First-principles data

With DFT (PBEsol), we obtain for SnAl2BaO6 (R32) an electron effective mass m* of 0.19 m_e.